First-principles data

gas-phase abstraction Pt(acac)2 + H → Pt(CH3C(O)CHC(CH2)O)(acac) + H2, acac: acetylacetonate
functional: ωB97X-D3(BJ)
reaction entropy at 298 K and 1 bar: 24.3 J/(mol K)
zero-point contribution to the reaction enthalpy: -8.6 kJ/mol

vapor-phase conversion of RhCl3 and Al(CH3)3 into Rh(CH3)Cl2 and Al(CH3)2Cl by exchange of ligands
functional: ωB97X-D3(BJ)
remark: a ground state's spin is unsure
reaction entropy at 298 K and 1 bar: 16.2 J/(mol K)
zero-point contribution to the reaction enthalpy: 4.0 kJ/mol

vapor-phase conversion of Zn(CH3)2 and AlCl3 into Zn(CH3)Cl and Al(CH3)Cl2 by exchange of ligands
functional: ωB97X-D3(BJ)
reaction entropy at 298 K and 1 bar: 10.2 J/(mol K)
zero-point contribution to the reaction enthalpy: 1.2 kJ/mol

gas-phase reaction MoOCl4 + Si(NH2)(OSiH3)3 → Mo(NHSi(OSiH3)3)(OH)Cl4, second reactant: a molecular model of an amino group on oxide; surface modeled: silicon oxynitride
functional: ωB97X-D3(BJ)
reaction entropy at 298 K and 1 bar: -208.3 J/(mol K)
zero-point contribution to the reaction enthalpy: 5.7 kJ/mol

gas-phase ligand exchange Al(CH3CH(CH3)O)(CH3)2 + AlH3 → AlH(CH3)2 + AlH2(CH3CH(CH3)O)
functional: ωB97X-D3(BJ)
reaction entropy at 298 K and 1 bar: 15.8 J/(mol K)
zero-point contribution to the reaction enthalpy: 2.3 kJ/mol

PtCl2(CO)2 + SiH3 → PtCl(CO)2 + SiH3Cl (abstraction, gas phase)
functional: ωB97X-D3(BJ)
reaction entropy at 298 K and 1 bar: 25.5 J/(mol K)
zero-point contribution to the reaction enthalpy: 4.7 kJ/mol

gas-phase reaction of RhCl(PF3) with SiH2Cl2 giving the oxidative-addition product Rh(SiH2Cl)Cl2(PF3)
functional: ωB97X-D3(BJ)
reaction entropy at 298 K and 1 bar: -174.1 J/(mol K)
zero-point contribution to the reaction enthalpy: 4.5 kJ/mol

vapor-phase conversion of TaF5 and BH3 into TaHF4 and BH2F by exchange of ligands
functional: ωB97X-D3(BJ)
reaction entropy at 298 K and 1 bar: 24.3 J/(mol K)
zero-point contribution to the reaction enthalpy: 4.2 kJ/mol

gas-phase reaction Ru(EtCp)(dmpd) + Si(OH)4 → Ru(OSi(OH)3)(dmpd) + EtCpH, second reactant: a molecular model of a silanol, in a model with no Si-H; surface modeled: silica; EtCpH: 1-ethylcyclopentadiene, dmpd: 2,4-dimethylpentadienyl
functional: ωB97X-D3(BJ)
remark: the new group bends back onto the metal, which a surface may not allow
reaction entropy at 298 K and 1 bar: 22.4 J/(mol K)
zero-point contribution to the reaction enthalpy: -1.3 kJ/mol

gas-phase reaction Al(CH3)3 + HOSiH2OSiH2OH → Al(OSiH2OSiH2OH)(CH3)2 + CH4, second reactant: a molecular model of a pair of neighbouring silanols; surface modeled: silica
functional: ωB97X-D3(BJ)
remark: the new group bends back onto the metal, which a surface may not allow
reaction entropy at 298 K and 1 bar: -64.1 J/(mol K)
zero-point contribution to the reaction enthalpy: 6.3 kJ/mol

vapor-phase conversion of ZnCl2 and Si2H6 into ZnHCl and SiH3SiH2Cl by exchange of ligands
functional: ωB97X-D3(BJ)
reaction entropy at 298 K and 1 bar: 18.0 J/(mol K)
zero-point contribution to the reaction enthalpy: -1.2 kJ/mol

vapor-phase conversion of ReCl5 and Si2H6 into ReHCl4 and SiH3SiH2Cl by exchange of ligands
functional: ωB97X-D3(BJ)
reaction entropy at 298 K and 1 bar: 34.1 J/(mol K)
zero-point contribution to the reaction enthalpy: 2.3 kJ/mol